GaAl$_{2}$WHf$_{2}$ (C2/m), +4.5% [001]/[010] shear strain by MS-B86bl → DOS within ~0.2 eV of E$_{F}$ 0.613 states/eV per atom